formula; symmetry; theory; cell volume per atom [Å³ per atom]
Be2Cd3S3Te2; I-4m2; DFT (r2SCAN); 24
SnHf4Se5Te5; P3m1; r²SCAN+rVV10; 28